## Sn2CaN2 (R-3m)
r2SCAN+rVV10 shifted to the HSE06 gap results
calculated energy difference ΔE (absorption onset minus band gap): 0.29 eV
threshold energy for direct absorption of 10 per micrometer: 2.54 eV
α at 589 nm (direct transitions only): 0.61 per μm
ideal solar conversion efficiency of a 0.5 micron thick PV cell without phonon-assisted absorption: 17.6 %

## LiLaTh2N4 (Cmcm)
r2SCAN shifted to the HSE06 gap + spin-orbit coupling results
calculated energy difference ΔE (absorption onset minus band gap): 0.83 eV
threshold energy for direct absorption of 10 per micrometer: 3.11 eV
α at 589 nm (direct transitions only): 0.93 per μm
ideal solar conversion efficiency of a 0.5 micron thick PV cell without phonon-assisted absorption: 13.3 %

## V2CaRb3O8 (C2/m)
r2SCAN shifted to the HSE06 gap results
calculated energy difference ΔE (absorption onset minus band gap): 0.03 eV
threshold energy for direct absorption of 10 per micrometer: 2.37 eV
α at 589 nm (direct transitions only): 0.00 per μm
ideal solar conversion efficiency of a 0.5 micron thick PV cell without phonon-assisted absorption: 14.2 %

## Ba2Ag2Te3 (C2/m)
r2SCAN+rVV10 shifted to the HSE06 gap results
calculated energy difference ΔE (absorption onset minus band gap): 0.25 eV
threshold energy for direct absorption of 10 per micrometer: 2.75 eV
α at 589 nm (direct transitions only): 0.20 per μm
ideal solar conversion efficiency of a 0.5 micron thick PV cell without phonon-assisted absorption: 16.4 %